Calculations on an Al5PAsSb3(0 1 0) slab (Imm2, #44) (thickness t = 4.2 Å) with HSE06 yield an ionization energy of 5.33 eV.

Calculations on a perovskite calcium hafnium sulfide(1 0 0) slab (thickness t = 13.9 Å) with HSE06 yield an ionization energy of 6.78 eV.

With HSE06, we obtain for a CdCs2AsH(0 1 0) slab (P21/m, #11) (thickness t = 6.7 Å) an ionization energy of 2.52 eV.

With r²SCAN, we obtain for the (11-20) surface of CdGeTeO6 (P312) (5.1 Å film) an ionization energy of 7.87 eV.

With r²SCAN, we obtain for an In4CdP4Se(11-20) slab (R3m, #160) (thickness t = 4.2 Å) an ionization energy of 5.64 eV.

Calculations on a neutral selenium-on-tin antisite defect (next to 5 S and 1 Se) in a sheet of Sn3S4Se2 (27-atom supercell) with PBEsol yield an ionization energy of 6.14 eV.

With PBEsol, we obtain for the (110) surface of GeTe2 (I-42d) (8.3 Å film) an ionization energy of 4.32 eV.

With r²SCAN, we obtain for a magnesium acetylide(1 0 0) slab (P42/mnm, #136) (thickness t = 15.7 Å) an ionization energy of 6.45 eV.

Calculations on the (010) surface of SrTaF7 (P21/m) (10.8 Å film) with LDA yield an ionization energy of 9.37 eV.

Calculations on a barium pyrovanadate(1 1 0) slab (C2/m, #12) (thickness t = 12.3 Å) with PBEsol yield an ionization energy of 5.74 eV.

Calculations on an isolated sheet of InSbSe (Pm, #6) (2L) with HSE06+D3 (remark: doubtful) yield an ionization energy of 5.07 eV.

Calculations on a film, in (110) orientation, of CuLa3O6 (around 10 Å in thickness, indices relative to the ordered structure's axes, outermost O exchanged for Se) with OFR2 yield an ionization energy of 5.50 eV.